crystal & symmetry & functional & copper 3d occupation number per atom & occupied Cu 3d band center relative to the Fermi level [eV] & indium 5s occupation number per atom & occupied In 5s band center relative to the Fermi level [eV] & indium 5p occupation number per atom & occupied In 5p band center relative to the Fermi level [eV] \\
\hline
In$_2$CuSr$_8$ & C2/m & DFT-r2SCAN & 9.9 & -2.46 & 1.7 & -5.02 & 3.8 & -0.89 \\